First-principles data

Formula	Case	Theory	Remark	Binding energy, positive = bound, referenced to 2 separate H interstitial atoms 5.5 Å into the amorphous InGa₃Zn₂O₈, at EF = EV(a-InGa₃Zn₂O₈) [eV]	Binding energy (positive if bound) relative to 2 separate atoms of interstitial H 5.5 Å into the amorphous InGa₃Zn₂O₈, Fermi level at mid-gap of amorphous InGa₃Zn₂O₈ [eV]
an O vacancy with added 2 H near the interface of amorphous Al2O3 on amorphous InGa3Zn2O8	2.6 Å into the amorphous InGa3Zn2O8 from interface 1	HSE06	one site in one model; includes a wider rearrangement of the stack; a lower structure may be missing; the passivant doesn't stay bonded at the defect; an unsure charge correction; its depth differs with its charge; not checked against measurements	-0.53	-0.53